Simulation summary

When tetragonal Al9GaZn2 in P4/mmm is calculated with DFT-r2SCAN, the enthalpy of formation is 0.05 eV/atom.

We ran r2SCAN+rVV10 on laitakarite (Bi4Se2S) and found that its electric field gradient Vzz at Se is -3.28 ×10²¹ V/m², its η of the EFG at Se is 0.00, its electric field gradient Vzz at S is 0.19 ×10²¹ V/m², its η of the EFG at S is 0.00, its size of the S NMR quadrupolar coupling CQ is 0.311 MHz and its maximum sulfur nuclear quadrupole resonance (NQR) frequency is 0.155 MHz.